Formula	Case	Theory	Remark	Energy of the transition state less that on the clean surface, both relative to the gas [eV]
the reaction (CH3)3CNH2* → CH3C(CH2)(CH3)NH2* + H* on Ru(0001) precovered with 1.3 PhEt per nm²	1.59 nm² cell, PhEt: ethylbenzene	r2SCAN+rVV10//rev-vdW-DF2	the same calculation in rev-vdW-DF2 missed its lab check on clean surfaces' barriers; the clean surface's cell may differ in width	0.39